Simulation summary

MgHfNiPt (space group F-43m) by r2SCAN meta-GGA => plasma frequency ω_p 4.03 eV, root-mean-square Fermi velocity 4.60 ×10⁵ m/s, bulk resistivity × electron mean free path 14.6 ×10⁻¹⁶ Ω m²
Ba2RhZnN (space group P21/m) by r2SCAN+rVV10 => plasma frequency ω_p 0.92 eV, root-mean-square Fermi velocity 2.15 ×10⁵ m/s, bulk resistivity × electron mean free path 135 ×10⁻¹⁶ Ω m², lowest Drude plasma frequency 0.54 eV, maximum Drude plasma frequency 1.35 eV, resistivity scaling figure of merit ρλ for the best axis 67.9 ×10⁻¹⁶ Ω m²
BaZn2AlSi (space group I4mm) by r2SCAN meta-GGA => plasma frequency ω_p 4.34 eV, root-mean-square Fermi velocity 6.97 ×10⁵ m/s, bulk resistivity × electron mean free path 19.5 ×10⁻¹⁶ Ω m², lowest Drude plasma frequency 3.39 eV, maximum Drude plasma frequency 4.74 eV, resistivity scaling figure of merit ρλ for the best axis 17.4 ×10⁻¹⁶ Ω m²
La2Ir4BiSb3 (space group P-4m2) by r2SCAN meta-GGA => plasma frequency ω_p 3.46 eV, root-mean-square Fermi velocity 4.26 ×10⁵ m/s, bulk resistivity × electron mean free path 18.6 ×10⁻¹⁶ Ω m², lowest Drude plasma frequency 2.71 eV, maximum Drude plasma frequency 3.79 eV, resistivity scaling figure of merit ρλ for the best axis 15.9 ×10⁻¹⁶ Ω m²
BaCuMnS3 (space group Cmcm) by r2SCAN meta-GGA => plasma frequency ω_p 1.60 eV, root-mean-square Fermi velocity 2.10 ×10⁵ m/s, bulk resistivity × electron mean free path 43.3 ×10⁻¹⁶ Ω m², lowest Drude plasma frequency 1.20 eV, maximum Drude plasma frequency 1.79 eV, resistivity scaling figure of merit ρλ for the best axis 34.6 ×10⁻¹⁶ Ω m²
CaPt2In7 (space group I4/mmm) by r2SCAN meta-GGA => plasma frequency ω_p 5.88 eV, root-mean-square Fermi velocity 8.37 ×10⁵ m/s, bulk resistivity × electron mean free path 12.7 ×10⁻¹⁶ Ω m², lowest Drude plasma frequency 4.90 eV, maximum Drude plasma frequency 6.31 eV, resistivity scaling figure of merit ρλ for the best axis 11.2 ×10⁻¹⁶ Ω m²
Ti8C3ON4 (space group R-3m) by r2SCAN meta-GGA => plasma frequency ω_p 5.07 eV, root-mean-square Fermi velocity 5.48 ×10⁵ m/s, bulk resistivity × electron mean free path 11.0 ×10⁻¹⁶ Ω m², lowest Drude plasma frequency 4.88 eV, maximum Drude plasma frequency 5.42 eV, resistivity scaling figure of merit ρλ for the best axis 9.65 ×10⁻¹⁶ Ω m²
Sr2Rh3CuZn4 (space group P-4m2) by r2SCAN meta-GGA => plasma frequency ω_p 3.86 eV, root-mean-square Fermi velocity 5.75 ×10⁵ m/s, bulk resistivity × electron mean free path 19.6 ×10⁻¹⁶ Ω m², lowest Drude plasma frequency 3.50 eV, maximum Drude plasma frequency 4.03 eV, resistivity scaling figure of merit ρλ for the best axis 18.7 ×10⁻¹⁶ Ω m²
ordered Ga0.6Al0.4 (space group Fdd2) by r2SCAN meta-GGA => plasma frequency ω_p 9.22 eV, root-mean-square Fermi velocity 12.6 ×10⁵ m/s, bulk resistivity × electron mean free path 7.68 ×10⁻¹⁶ Ω m², lowest Drude plasma frequency 9.06 eV, maximum Drude plasma frequency 9.53 eV, resistivity scaling figure of merit ρλ for the best axis 7.44 ×10⁻¹⁶ Ω m²
SrRhSn2 (space group Cmcm) by r2SCAN meta-GGA => plasma frequency ω_p 4.31 eV, root-mean-square Fermi velocity 6.42 ×10⁵ m/s, bulk resistivity × electron mean free path 17.7 ×10⁻¹⁶ Ω m², lowest Drude plasma frequency 3.50 eV, maximum Drude plasma frequency 4.86 eV, resistivity scaling figure of merit ρλ for the best axis 14.7 ×10⁻¹⁶ Ω m²
ScTi2N3 (space group Immm) by r2SCAN meta-GGA => plasma frequency ω_p 6.06 eV, root-mean-square Fermi velocity 6.45 ×10⁵ m/s, bulk resistivity × electron mean free path 8.92 ×10⁻¹⁶ Ω m², lowest Drude plasma frequency 5.29 eV, maximum Drude plasma frequency 6.55 eV, resistivity scaling figure of merit ρλ for the best axis 7.91 ×10⁻¹⁶ Ω m²
Sr3Mg2Au3Sn (space group Amm2) by r2SCAN meta-GGA => plasma frequency ω_p 3.11 eV, root-mean-square Fermi velocity 4.15 ×10⁵ m/s, bulk resistivity × electron mean free path 23.4 ×10⁻¹⁶ Ω m², lowest Drude plasma frequency 2.05 eV, maximum Drude plasma frequency 3.93 eV, resistivity scaling figure of merit ρλ for the best axis 14.9 ×10⁻¹⁶ Ω m²
Fe3Pd2Pt2 (space group C2/m) by r2SCAN meta-GGA => plasma frequency ω_p 4.77 eV, root-mean-square Fermi velocity 4.39 ×10⁵ m/s, bulk resistivity × electron mean free path 12.7 ×10⁻¹⁶ Ω m², lowest Drude plasma frequency 4.65 eV, maximum Drude plasma frequency 4.89 eV, resistivity scaling figure of merit ρλ for the best axis 10.8 ×10⁻¹⁶ Ω m²
Tm2Ni21B6 (space group Fm-3m) by r2SCAN meta-GGA => plasma frequency ω_p 2.77 eV, root-mean-square Fermi velocity 2.54 ×10⁵ m/s, bulk resistivity × electron mean free path 19.5 ×10⁻¹⁶ Ω m², spin polarisation of the current 27 %
Y3MgCu2AgIn2 (space group Amm2) by r2SCAN meta-GGA => plasma frequency ω_p 3.64 eV, root-mean-square Fermi velocity 4.13 ×10⁵ m/s, bulk resistivity × electron mean free path 16.7 ×10⁻¹⁶ Ω m², lowest Drude plasma frequency 2.68 eV, maximum Drude plasma frequency 5.04 eV, resistivity scaling figure of merit ρλ for the best axis 9.22 ×10⁻¹⁶ Ω m²
ZrPTe (space group Immm) by r2SCAN meta-GGA => plasma frequency ω_p 0.89 eV, root-mean-square Fermi velocity 3.36 ×10⁵ m/s, bulk resistivity × electron mean free path 221 ×10⁻¹⁶ Ω m², lowest Drude plasma frequency 0.84 eV, maximum Drude plasma frequency 0.98 eV, resistivity scaling figure of merit ρλ for the best axis 198 ×10⁻¹⁶ Ω m²
PtZn5 (space group C2/m) by r2SCAN meta-GGA => plasma frequency ω_p 7.58 eV, root-mean-square Fermi velocity 11.9 ×10⁵ m/s, bulk resistivity × electron mean free path 10.4 ×10⁻¹⁶ Ω m², lowest Drude plasma frequency 7.12 eV, maximum Drude plasma frequency 8.10 eV, resistivity scaling figure of merit ρλ for the best axis 9.32 ×10⁻¹⁶ Ω m²
TiPt3Al2 (space group P-3m1) by r2SCAN meta-GGA => plasma frequency ω_p 4.02 eV, root-mean-square Fermi velocity 4.15 ×10⁵ m/s, bulk resistivity × electron mean free path 13.8 ×10⁻¹⁶ Ω m², lowest Drude plasma frequency 3.13 eV, maximum Drude plasma frequency 4.39 eV, resistivity scaling figure of merit ρλ for the best axis 12.0 ×10⁻¹⁶ Ω m²
AgTe2S4 (space group C2/m) by r2SCAN+rVV10 => plasma frequency ω_p 0.46 eV, root-mean-square Fermi velocity 2.67 ×10⁵ m/s, bulk resistivity × electron mean free path 781 ×10⁻¹⁶ Ω m², lowest Drude plasma frequency 0.35 eV, maximum Drude plasma frequency 0.59 eV, resistivity scaling figure of merit ρλ for the best axis 472 ×10⁻¹⁶ Ω m²
TiSbS2 (space group R-3m) by r2SCAN meta-GGA => plasma frequency ω_p 5.30 eV, root-mean-square Fermi velocity 6.61 ×10⁵ m/s, bulk resistivity × electron mean free path 12.8 ×10⁻¹⁶ Ω m², lowest Drude plasma frequency 4.20 eV, maximum Drude plasma frequency 5.77 eV, resistivity scaling figure of merit ρλ for the best axis 11.3 ×10⁻¹⁶ Ω m²
ScFe2RuC (space group P4/mmm) by r2SCAN meta-GGA => plasma frequency ω_p 3.10 eV, root-mean-square Fermi velocity 3.67 ×10⁵ m/s, bulk resistivity × electron mean free path 19.7 ×10⁻¹⁶ Ω m², lowest Drude plasma frequency 2.30 eV, maximum Drude plasma frequency 3.43 eV, resistivity scaling figure of merit ρλ for the best axis 16.1 ×10⁻¹⁶ Ω m²
ScRu2Al2 (space group P4/mbm) by r2SCAN meta-GGA => plasma frequency ω_p 3.79 eV, root-mean-square Fermi velocity 4.99 ×10⁵ m/s, bulk resistivity × electron mean free path 18.1 ×10⁻¹⁶ Ω m², lowest Drude plasma frequency 3.77 eV, maximum Drude plasma frequency 3.83 eV, resistivity scaling figure of merit ρλ for the best axis 15.1 ×10⁻¹⁶ Ω m²
Sc2WC2 (space group C2/c) by r2SCAN meta-GGA => plasma frequency ω_p 3.02 eV, root-mean-square Fermi velocity 3.54 ×10⁵ m/s, bulk resistivity × electron mean free path 20.2 ×10⁻¹⁶ Ω m², lowest Drude plasma frequency 2.77 eV, maximum Drude plasma frequency 3.35 eV, resistivity scaling figure of merit ρλ for the best axis 16.4 ×10⁻¹⁶ Ω m²
ZrTi2Co9 (space group R-3m) by r2SCAN meta-GGA => plasma frequency ω_p 2.79 eV, root-mean-square Fermi velocity 1.91 ×10⁵ m/s, bulk resistivity × electron mean free path 14.8 ×10⁻¹⁶ Ω m², lowest Drude plasma frequency 2.70 eV, maximum Drude plasma frequency 2.94 eV, resistivity scaling figure of merit ρλ for the best axis 14.3 ×10⁻¹⁶ Ω m²
Ca3Ir6P5 (space group Pmmn) by r2SCAN meta-GGA => plasma frequency ω_p 2.34 eV, root-mean-square Fermi velocity 3.20 ×10⁵ m/s, bulk resistivity × electron mean free path 32.4 ×10⁻¹⁶ Ω m², lowest Drude plasma frequency 1.48 eV, maximum Drude plasma frequency 3.02 eV, resistivity scaling figure of merit ρλ for the best axis 19.5 ×10⁻¹⁶ Ω m²
Y3V2N6 (space group I4/mmm) by r2SCAN meta-GGA => plasma frequency ω_p 2.82 eV, root-mean-square Fermi velocity 4.03 ×10⁵ m/s, bulk resistivity × electron mean free path 28.2 ×10⁻¹⁶ Ω m², lowest Drude plasma frequency 1.04 eV, maximum Drude plasma frequency 3.37 eV, resistivity scaling figure of merit ρλ for the best axis 20.5 ×10⁻¹⁶ Ω m²
LaRhGa3 (space group Cmcm) by r2SCAN meta-GGA => plasma frequency ω_p 3.43 eV, root-mean-square Fermi velocity 5.32 ×10⁵ m/s, bulk resistivity × electron mean free path 24.3 ×10⁻¹⁶ Ω m², lowest Drude plasma frequency 2.90 eV, maximum Drude plasma frequency 3.73 eV, resistivity scaling figure of merit ρλ for the best axis 20.7 ×10⁻¹⁶ Ω m²
BaPd2SnS4 (space group I-42m) by r2SCAN meta-GGA => plasma frequency ω_p 1.73 eV, root-mean-square Fermi velocity 3.57 ×10⁵ m/s, bulk resistivity × electron mean free path 61.6 ×10⁻¹⁶ Ω m², lowest Drude plasma frequency 1.23 eV, maximum Drude plasma frequency 1.93 eV, resistivity scaling figure of merit ρλ for the best axis 51.6 ×10⁻¹⁶ Ω m²
Y2Hf4Al3N3 (space group C2/c) by r2SCAN meta-GGA => plasma frequency ω_p 2.61 eV, root-mean-square Fermi velocity 3.36 ×10⁵ m/s, bulk resistivity × electron mean free path 26.4 ×10⁻¹⁶ Ω m², lowest Drude plasma frequency 1.93 eV, maximum Drude plasma frequency 3.02 eV, resistivity scaling figure of merit ρλ for the best axis 20.8 ×10⁻¹⁶ Ω m²
V2Ru5Ir (space group Cm) by r2SCAN meta-GGA => plasma frequency ω_p 4.65 eV, root-mean-square Fermi velocity 3.61 ×10⁵ m/s, bulk resistivity × electron mean free path 8.93 ×10⁻¹⁶ Ω m², lowest Drude plasma frequency 4.39 eV, maximum Drude plasma frequency 4.92 eV, resistivity scaling figure of merit ρλ for the best axis 8.75 ×10⁻¹⁶ Ω m²
YZr5In6 (space group Immm) by r2SCAN meta-GGA => plasma frequency ω_p 3.75 eV, root-mean-square Fermi velocity 4.39 ×10⁵ m/s, bulk resistivity × electron mean free path 16.8 ×10⁻¹⁶ Ω m², lowest Drude plasma frequency 3.50 eV, maximum Drude plasma frequency 4.07 eV, resistivity scaling figure of merit ρλ for the best axis 14.1 ×10⁻¹⁶ Ω m²
ordered LaCu2Ga0.5Al1.5 (space group P-4m2) by r2SCAN meta-GGA => plasma frequency ω_p 4.68 eV, root-mean-square Fermi velocity 4.73 ×10⁵ m/s, bulk resistivity × electron mean free path 11.7 ×10⁻¹⁶ Ω m², lowest Drude plasma frequency 3.94 eV, maximum Drude plasma frequency 5.00 eV, resistivity scaling figure of merit ρλ for the best axis 10.3 ×10⁻¹⁶ Ω m²